Calculated properties

At the r²SCAN level, Zr3Nb2WN6 (space group P3m1, trigonal) shows an electronic density of states near the Fermi level (within about 0.4 eV) of 0.337 states/eV per atom.
According to SG4, TiAl5Mo3Ni3 (space group Cmm2, orthorhombic) has an electronic density of states near the Fermi level (within about 0.4 eV) of 0.665 states/eV per atom.
According to GGA-PBEsol, Y2Mn3RuSi4 (space group C222, orthorhombic) (remark: doubtful: it relaxed to a cell whose proportions differ from the given one's by over 8%) has an electronic density of states near the Fermi level (within about 0.4 eV) of 0.618 states/eV per atom, a spin polarization P close to the Fermi level of -19.08 %, a G_H of 75.43 GPa, a Young's modulus (Voigt–Reuss–Hill average) of 193.6 GPa, a frequency of the highest optical mode at Γ in the computed cell of 422.8 cm-1 and a largest on-site spin moment of 2.260 Bohr magnetons.
According to revTPSS, oP10-CrB4 has an electronic density of states near the Fermi level (within about 0.4 eV) of 0.117 states/eV per atom.
According to WC, HfZrMoN3 (space group P63mc) has an electronic density of states near the Fermi level (within about 0.4 eV) of 0.467 states/eV per atom.
At the r²SCAN level, Nb2TiSnS8 (space group P-1) shows an electronic density of states near the Fermi level (within about 0.4 eV) of 0.422 states/eV per atom.
At the WC level, Bi2Pd (space group C2/m, monoclinic) shows an electronic density of states near the Fermi level (within about 0.4 eV) of 0.432 states/eV per atom.
At the AM05 level, ordered Sn0.5Ge0.5As (space group I-42d, tetragonal) shows an electronic density of states near the Fermi level (within about 0.4 eV) of 0.341 states/eV per atom.
At the rMS-RPBEl level, Ba3CaFe2S9 (space group P3m1, trigonal) (remark: not the ground state) shows an electronic density of states near the Fermi level (within about 0.4 eV) of 0.686 states/eV per atom and a largest on-site spin moment of 2.090 Bohr magnetons.
At the GGA-PBEsol level, Sc3VO6 (space group R3, rhombohedral) shows an electronic density of states near the Fermi level (within about 0.4 eV) of 0.375 states/eV per atom, a spin polarization P close to the Fermi level of 99.90 %, a G_H of 75.96 GPa, a Young's modulus (Voigt–Reuss–Hill average) of 201.7 GPa, a frequency of the highest optical mode at Γ in the computed cell of 634.5 cm-1 and a largest on-site spin moment of 1.490 Bohr magnetons.
At the GGA-PBEsol level, TiW4 (space group P-1, triclinic) shows an electronic density of states near the Fermi level (within about 0.4 eV) of 0.628 states/eV per atom.
At the r²SCAN level, CrCo4 (space group I4/m) (remark: doubtful) shows an electronic density of states near the Fermi level (within about 0.4 eV) of 1.015 states/eV per atom, a spin polarization P close to the Fermi level of -59.28 % and a largest on-site spin moment of 2.566 Bohr magnetons.
At the r²SCAN level, In2Ga5N6Sb (space group R3m, rhombohedral) shows an electronic density of states near the Fermi level (within about 0.4 eV) of 0.097 states/eV per atom.
At the optB86b-vdW level, ordered Ba0.5Ca1.5Ag (space group P4mm, tetragonal) shows an electronic density of states near the Fermi level (within about 0.4 eV) of 0.890 states/eV per atom.
According to LDA, VW2MoSi8 (space group Pmmm, orthorhombic) has an electronic density of states near the Fermi level (within about 0.4 eV) of 0.259 states/eV per atom.
According to r²SCAN, V3Mn6AlGa2 (space group Immm, orthorhombic) (remark: doubtful) has an electronic density of states near the Fermi level (within about 0.4 eV) of 0.462 states/eV per atom, a spin polarization P close to the Fermi level of 7.03 %, a frequency of the highest optical mode at Γ in the computed cell of 338.3 cm-1, a largest on-site spin moment of 3.421 Bohr magnetons and a ΔH_mix relative to VMn2Ga (Fm-3m) and VMn2Al (Fm-3m) of 0.377 meV atom⁻¹.
At the HSE06 level, ordered Hf0.25Ti0.75GaSb (space group I4mm, tetragonal) shows an electronic density of states near the Fermi level (within about 0.4 eV) of 0.596 states/eV per atom.
At the r2SCAN+SOC level, In2Al5N4As3 (space group Cm, monoclinic) shows an electronic density of states near the Fermi level (within about 0.4 eV) of 0.072 states/eV per atom.
According to AM05, WCrO4 (space group Immm, orthorhombic) (remark: doubtful: the cell's symmetry or starting geometry may have kept it from a lower structure) has an electronic density of states near the Fermi level (within about 0.4 eV) of 0.265 states/eV per atom.
According to GGA-PBEsol, Ga7NP3Sb3 (space group R3m, rhombohedral) has an electronic density of states near the Fermi level (within about 0.4 eV) of 0.141 states/eV per atom.
In experiments on unstrained MnPd (CuAuI type, P4/mmm), the ordered moment is 4.4 μB (for Mn, 298 K, neutron diffraction). According to HSE06, CuAu-I-type MnPd (uniaxially strained by -0.75% along [110]) has an electronic density of states near the Fermi level (within about 0.4 eV) of 0.318 states/eV per atom, a frequency of the highest optical mode at Γ in the computed cell of 208.8 cm-1, a largest on-site spin moment of 4.521 Bohr magnetons, a strain energy of 0.395 meV atom⁻¹ and a uniaxial tensile stress (negative in compression) of -1.164 GPa.
At the GGA-PBEsol level, Ti4MoWAl6 (space group C2/m) shows an electronic density of states near the Fermi level (within about 0.4 eV) of 0.610 states/eV per atom, a G_H of 65.79 GPa, a Young's modulus (Voigt–Reuss–Hill average) of 170.8 GPa, a frequency of the highest optical mode at Γ in the computed cell of 364.7 cm-1, a ΔH_mix relative to Ti2MoAl3 (Cmmm) and Ti2WAl3 (Cmmm) of 0.419 meV atom⁻¹ and a Poisson's ratio from the Hill-averaged bulk and shear moduli of 0.298.
At the LDA level, VCr (space group C2/c, monoclinic) shows an electronic density of states near the Fermi level (within about 0.4 eV) of 0.876 states/eV per atom.
At the LDA level, Cd3Mn3S2Se4 (space group P-3m1) (remark: not the ground state) shows an electronic density of states near the Fermi level (within about 0.4 eV) of 0.313 states/eV per atom, a spin polarization P close to the Fermi level of 4.58 % and a largest on-site spin moment of 4.510 Bohr magnetons.
At the vdW-DF-cx level, In4NSb3 (space group Pmm2, orthorhombic) shows an electronic density of states near the Fermi level (within about 0.4 eV) of 0.195 states/eV per atom.
According to r²SCAN, ZnAu (space group R-3m, rhombohedral) (1/1 SL) has an electronic density of states near the Fermi level (within about 0.4 eV) of 0.286 states/eV per atom, a Drude plasma energy ħω_p averaged over directions of 8.703 eV, a ħω_p,ab of 8.188 eV, a bare c-axis plasma frequency ω_p,c of 9.652 eV, a ⟨ρλ⟩ (orientational average) of 8.516 10⁻¹⁶ Ω m² and a basal-plane ρλ of 8.672 10⁻¹⁶ Ω m².
According to PBEsol+SOC, MnFe2Ga3 (space group Cmmm, orthorhombic) has an electronic density of states near the Fermi level (within about 0.4 eV) of 0.649 states/eV per atom, a largest on-site spin moment of 2.769 Bohr magnetons and a highest atom-resolved orbital moment m_L in absolute value of 0.065 Bohr magnetons.
According to vdW-DF-cx, V6Mo3Al2Zn (space group Immm, orthorhombic) has an electronic density of states near the Fermi level (within about 0.4 eV) of 1.022 states/eV per atom.
According to r²SCAN, TaRu3Si2 (space group P4/mmm, tetragonal) has an electronic density of states near the Fermi level (within about 0.4 eV) of 0.479 states/eV per atom.
According to BEEF-vdW, Y4NbV3Si4 (space group I-42m) has an electronic density of states near the Fermi level (within about 0.4 eV) of 0.845 states/eV per atom, a spin polarization P close to the Fermi level of 3.14 % and a largest on-site spin moment of 0.103 Bohr magnetons.
According to mBEEF, Ca3Fe2PbO9 (space group P-3m1, trigonal) (constrained to the Ba3Fe2PbO9 lattice) has an electronic density of states near the Fermi level (within about 0.4 eV) of 0.136 states/eV per atom, a spin polarization P close to the Fermi level of 51.97 % and a largest on-site spin moment of 3.466 Bohr magnetons.
According to r²SCAN, VCrNi10 (space group C2/m, monoclinic) (remark: doubtful) has an electronic density of states near the Fermi level (within about 0.4 eV) of 1.038 states/eV per atom, a spin polarization P close to the Fermi level of -24.10 %, a G_H of 104.0 GPa, a Young's modulus (Voigt–Reuss–Hill average) of 266.9 GPa, a frequency of the highest optical mode at Γ in the computed cell of 306.8 cm-1 and a largest on-site spin moment of 2.597 Bohr magnetons.